* gas-phase oxidative-addition pathway from RhCl(CO)2 + CH4 to RhH(CH3)Cl(CO)2: ωB97M-V//ωB97X-D3(BJ) (remark: this method missed its lab check on transition metals' reaction enthalpies) molar reaction enthalpy ΔrH at T = 298 K 47.7 kJ/mol, Gibbs free energy change for the reaction at 100 °C and 1 bar 97.2 kJ/mol, Gibbs free energy change for the reaction at 200 °C and 1 bar 110.4 kJ/mol, Gibbs free energy change for the reaction at 300 °C and 1 bar 123.3 kJ/mol, Gibbs free energy change for the reaction at 400 °C and 1 bar 135.9 kJ/mol
* gas-phase reaction GaH2I → GaH + HI: PBE0-D3(BJ) (remark: not checked against measurements) ΔH(298 K) of reaction 198.9 kJ/mol, entropy of reaction, ΔS_rxn (T = 298 K, P = 1 bar) 122 J/(mol K)
* the gas-phase reaction SiMe3(NMe2) + HF → SiMe3F + HNMe2: r²SCAN-D4//PBE0-D3(BJ) (remark: not checked against measurements) ΔH(298 K) of reaction -100.6 kJ/mol
* gas-phase reaction Ir(Me-amd)(CO)2 → Ir(Me-amd)(CO) + CO, Me-amd: N,N'-dimethylacetamidinate: ωB97M-V//PBE0-D3(BJ) (remark: not checked against measurements) enthalpy change for the reaction at 298 K 263.0 kJ/mol
* the gas-phase reaction HfI4 + SiH3OH → Hf(OSiH3)I3 + HI, second reactant: a molecular model of a lone silanol, in its smallest model; surface modeled: silica: ωB97M-V//ωB97X-D3(BJ) (remark: not checked against measurements) molar reaction enthalpy ΔrH at T = 298 K -38.3 kJ/mol, Gibbs free energy change for the reaction at 100 °C and 1 bar -42.9 kJ/mol, Gibbs free energy change for the reaction at 200 °C and 1 bar -43.7 kJ/mol, Gibbs free energy change for the reaction at 300 °C and 1 bar -44.5 kJ/mol, Gibbs free energy change for the reaction at 400 °C and 1 bar -45.4 kJ/mol
* gas-phase reaction Al(C2H5)2Br → Al(C2H5) + CH3CH2Br: r²SCAN-D4//PBE0-D3(BJ) (remark: not checked against measurements) enthalpy change for the reaction at 298 K 336.7 kJ/mol
* gas-phase silylation Ni(CH2CHCH2)Cp + SiH2Cl2 → Ni(SiHCl2)Cp + CH3CHCH2: PW6B95-D3(BJ)//ωB97X-D3(BJ) (remark: not checked against measurements; a ground state's spin is unsure) molar reaction enthalpy ΔrH at T = 298 K 36.8 kJ/mol
* gas-phase reaction NbF4 → NbF3 + F: r²SCAN-D4//PBE0-D3(BJ) (remark: not checked against measurements; a ground state's spin is unsure) enthalpy change for the reaction at 298 K 566.4 kJ/mol
* gas-phase reaction cyclo[CH(CH3)CH2CH2CH2CH2CH2] → cyclo[CH2CH2CH2CH2CH2CH] + CH3: optB88-vdW//PBE0-D3(BJ) enthalpy change for the reaction at 298 K 354.1 kJ/mol
* gas-phase ligand exchange Ti(N(CH3)2)4 + AlCl3 → Ti(N(CH3)2)3Cl + Al(N(CH3)2)Cl2: PW6B95-D3(BJ)//ωB97X-D3(BJ) (remark: not checked against measurements) molar reaction enthalpy ΔrH at T = 298 K -59.4 kJ/mol
* gas-phase reaction HfI4 + Si(CH3)(OSiH3)3 → Hf(CH3)I3 + SiI(OSiH3)3, second reactant: a molecular model of a methyl; surface modeled: a low-k organosilicate: PBE0-D3(BJ)//ωB97X-D3(BJ) (remark: not checked against measurements) molar reaction enthalpy ΔrH at T = 298 K 103.9 kJ/mol
* gas-phase insertion pathway from TiCl4 + SiCl2 to Ti(SiCl3)Cl3: CCSD(T)//ωB97X-D3(BJ) (remark: the same calculation in ωB97M-V missed its lab check on transition metals' reaction enthalpies) molar reaction enthalpy ΔrH at T = 298 K -76.0 kJ/mol